{"formula": "gallium monoarsenide (GaAs)", "sg": "F-43m", "case": "hydrogen interstitial at the Ga-core 30-degree Shockley partial, Burgers vector 1/6⟨112⟩, line along ⟨110⟩, glide plane (111), core structure: glide set, with its core atoms paired along the line, one defect per 16.0 Å of line", "xc": "r²SCAN", "remark": "this method missed its lab check in Si; includes the potential of a charged line, which depends on the cell", "binding energy to the dislocation (positive if they attract, charge +1) [eV]": 1.59}
{"formula": "Rh", "sg": "Fm-3m", "case": "Au on Rh's site at the 1/2⟨110⟩ edge dislocation, Burgers vector 1/2⟨110⟩, line along ⟨112⟩, glide plane (111), one defect per 9.3 Å of line", "xc": "PBEsol", "remark": "the same calculation in r2SCAN missed its lab check in other metals", "binding energy to the dislocation (positive if they attract) [eV]": 0.47}
{"formula": "molybdenum (Mo)", "sg": "Im-3m", "case": "interstitial carbon at an edge dislocation with Burgers vector along ⟨100⟩, Burgers vector b = ⟨100⟩, ξ = ⟨011⟩, glide on (011), linear defect density of 1 per 8.9 Å", "xc": "RPBE on PBEsol geometries", "remark": "the same calculation in r2SCAN missed its lab check in other metals", "binding energy to the dislocation (positive if they attract) [eV]": 2.41}
{"formula": "gallium mononitride (GaN)", "sg": "P63mc", "case": "interstitial Cu at the threading mixed (a+c) dislocation, b = 1/3⟨11-23⟩, line direction [0001], slip plane (1-100), lowest-energy core found, one defect every 10.4 Å along the line", "xc": "r²SCAN", "remark": "this method missed its lab check in Si; the core shifts or is rebuilt, so it depends on the defects' spacing; may not be converged with the cell's size", "binding energy to the dislocation (positive if they attract, charge +1) [eV]": 3.79}